DFT results

At the r2SCAN + spin-orbit coupling level, monoclinic Ca2Zr3O8 (calcium zirconium oxide) (C2/m, no. 12) shows a valence spin splitting of 0.00 meV, a valence spin splitting coefficient α of 0.00 eV Å, a conduction spin splitting of 0.00 meV and a conduction spin splitting coefficient α of 0.00 eV Å. According to r2SCAN + spin-orbit coupling, monoclinic BaCrThN4 (barium chromium thorium nitride) (P2_1/m, no. 11) has a valence spin splitting of 0.00 meV, a valence spin splitting coefficient α of 0.00 eV Å, a conduction spin splitting of 0.00 meV and a conduction spin splitting coefficient α of 0.00 eV Å. According to r2SCAN + spin-orbit coupling, AgPt2Se4 (P2/m) has a valence spin splitting of 0.00 meV, a valence spin splitting coefficient α of 0.00 eV Å, a conduction spin splitting of 0.00 meV and a conduction spin splitting coefficient α of 0.00 eV Å. According to r2SCAN + spin-orbit coupling, triclinic YAgMo2O8 (yttrium silver molybdenum oxide) (P-1, no. 2) has a valence spin splitting of 0.00 meV, a valence spin splitting coefficient α of 0.00 eV Å, a conduction spin splitting of 0.00 meV and a conduction spin splitting coefficient α of 0.00 eV Å. According to r2SCAN + spin-orbit coupling, Tl3PbBr5 (P212121) has a valence spin splitting of 25 meV. At the r2SCAN + spin-orbit coupling level, Bi4Ge3O12 (I-43d) shows a valence spin splitting of 0.00 meV and a conduction spin splitting of 33 meV. According to r2SCAN + spin-orbit coupling, monoclinic C16H14Ag4I5N (Pc, no. 7) has a valence spin splitting of 3 meV, a valence spin splitting coefficient α of 0.08 eV Å and a conduction spin splitting of 0.00 meV. At the r2SCAN + spin-orbit coupling level, monoclinic Rb4H2IBr (P2/m, no. 10) shows a valence spin splitting of 0.00 meV, a valence spin splitting coefficient α of 0.00 eV Å, a conduction spin splitting of 0.00 meV and a conduction spin splitting coefficient α of 0.00 eV Å.